monoclinic Cr3KS5 in C2/m, No. 12 by r2SCAN (remark: not the ground state) -> largest atomic spin magnetic moment 2.930 μ_B
cubic AlO6RuSr2 in Fm-3m, No. 225 by r2SCAN (remark: not the ground state) -> largest atomic spin magnetic moment 1.963 μ_B
Cd12Zn4S4AsSe11 in P3m1 by PBEsol (remark: doubtful: the moment doesn't fit the electron count, so bands are partly filled on this k-mesh) -> largest atomic spin magnetic moment 0.159 μ_B
rhombohedral Fe2O6SnTl in R3, No. 146, Mn_{Fe} center (site 2 of 2), 1 in 8 by HSE06 -> largest atomic spin magnetic moment 4.315 μ_B
hexagonal N2VY in P63/mmc, No. 194, (11-20) surface plane, 7.7 Å film by optPBE-vdW -> largest atomic spin magnetic moment 0.503 μ_B
cubic CrMo2W in F-43m, No. 216 by PBEsol (remark: doubtful) -> largest atomic spin magnetic moment 0.234 μ_B
HfS2Te2V, two-dimensional crystal by HSE03 -> largest atomic spin magnetic moment 1.720 μ_B
tetragonal SnTiZr in I4/mmm, No. 139 by HSE06 (remark: doubtful) -> largest atomic spin magnetic moment 0.998 μ_B
cubic Ca2O7Ta2 in Fd-3m, No. 227, C_{O} center (next to 4 Ca), 1 in 28 by PBEsol (remark: doubtful: two programs disagree under PBEsol) -> largest atomic spin magnetic moment 1.278 μ_B
KCrO2 in P63/mmc by HSE06 (remark: not the ground state) -> largest atomic spin magnetic moment 2.664 μ_B
perovskite CrInO3, (001) surface plane, 7.7 Å film by PBEsol (remark: not the ground state) -> largest atomic spin magnetic moment 2.414 μ_B
tetragonal AmClO in P4/nmm, No. 129 by PBEsol+SOC -> largest atomic spin magnetic moment 5.627 μ_B, largest orbital moment magnitude on any atom 1.490 μ_B
monoclinic Ag2Cr2S6Si in C2/m, No. 12 by r2SCAN (remark: not the ground state) -> largest atomic spin magnetic moment 2.853 μ_B
TiVO3 in R3c by AM05 (remark: not the ground state) -> largest atomic spin magnetic moment 1.952 μ_B
triclinic BaBiIrO6Sr in P1, No. 1 by HSEsol -> largest atomic spin magnetic moment 1.003 μ_B
AsMnSe, thin film exposing the (001) face, about 8 Å thick (on the ordered crystal's own axes) by HISS -> largest atomic spin magnetic moment 3.960 μ_B